BaNb8O14 (space group Pbam) by r2SCAN meta-GGA → total magnetic moment per atom 0.0 μ_B/atom
aluminum monosulfide (space group R3m) by r2SCAN+D4 → total magnetic moment per atom 0.0 μ_B/atom
tricalcium magnesium disilicate (space group Pmc2_1) by r2SCAN+U → total magnetic moment per atom 0.0 μ_B/atom
Ag2HgGeTe2Se2 (space group C2) by r2SCAN meta-GGA → total magnetic moment per atom 0.0 μ_B/atom
CsPb12 (space group R-3) by r2SCAN meta-GGA → total magnetic moment per atom 0.0 μ_B/atom
SrCdB2O5 (space group C2/c) by r2SCANh → total magnetic moment per atom 0.0 μ_B/atom
Hf3GaN (space group Cmcm) by r2SCAN+rVV10 → total magnetic moment per atom 0.0 μ_B/atom
Cu6CrO8 (space group Fm-3m) by r2SCAN+U → total magnetic moment per atom 0.0 μ_B/atom